{"formula": "the aqueous conversion of [Ni(C4H4O6)(H2O)5] (octahedral, triplet, ligand bound by 1 carboxyl O, protonated at alcohol O ×2) to [Ni(C4H4O6)(H2O)3] (octahedral, triplet, ligand bound by 1 alcohol OH and 2 carboxyl O, protonated at alcohol O and coordinated alcohol O)", "case": "balanced by liquid water; ligand, in any protonation state: L-tartrate", "xc": "ωB97M-V/SMD//B3LYP-D4 with no outer waters", "remark": "not checked against measurements", "Gibbs energy change under standard-state conditions at 25 °C [kJ mol⁻¹]": -9.8}
{"formula": "aqueous conversion of [Fe(CH3N5)(OH)2(H2O)3]⁺ (distorted octahedral, sextet, ligand bound by 1 ring N, protonated at ring N) to [Fe(CH3N5)(OH)2(H2O)2]⁺ (square pyramidal, sextet, ligand bound by 1 ring N, protonated at ring N)", "case": "balanced by liquid water; ligand, in any protonation state: 5-aminotetrazolate", "xc": "LC-ωPBE-D3(BJ)/SMD//B3LYP-D4 with no outer waters", "remark": "not checked against measurements", "Gibbs energy change under standard-state conditions at 25 °C [kJ mol⁻¹]": 3.4}